Calculated properties

Calculations on AuCu3-type ThSn3 (Pm-3m) (-2% biaxial strain in the (001) plane) with rSCAN (remark: doubtful) yield an E_strained − E_unstrained of 3.798 meV per atom.
Calculations on ordered Si0.5Ge0.5 (Pmma, no. 51) (-2% biaxial strain in the (100) plane) with LDA yield an E_strained − E_unstrained of 10.45 meV per atom and an average of the two in-plane principal stresses (tension taken as positive) of -4.152 GPa.
With PBEsol, we obtain for CdZn2Mg3O6 (Pm, no. 6) (-2.4% uniaxial strain along [010], other dimensions held) an E_strained − E_unstrained of 4.662 meV per atom and a uniaxial tensile stress (negative in compression) of -4.715 GPa.
With PET-OMat-S (machine-learned potential), we obtain for an atomically thin sheet of ReMoS2Se2 (+1.5% biaxial strain in its plane) an E_strained − E_unstrained of 4.374 meV per atom and a mean in-plane stress (σ_xx + σ_yy)/2 (negative in compression) of 1.472 N/m.